First-principles data

Formula & Space group & System & Method & Remark & ΔE$_{sub}$ [eV] \\
\hline
ordered YCu$_{2}$Ga$_{0.5}$Al$_{1.5}$ & P$\bar{4}$m2, no. 115 & substitutional Ge impurity at the Ga site, 1 out of 4 & LDA & doubtful: it includes the strain energy of another functional's geometry & -0.07 \\